Computed values

We ran r2SCAN on HSE06 geometries on a Zn substitutional neighboring a Pt substitutional (Zn_Si–Pt_Si) in Si (elemental silicon) (charge -1, spin 1/2, about Cs symmetry, nucleus: Si with 4 Si at 2.36 Å, 5.99 Å from the atom with the most spin, mean of 2 alike) (remark: sensitive to the k-mesh) and found that its net unpaired spin inside the atomic Voronoi polyhedron is 0.019 electrons.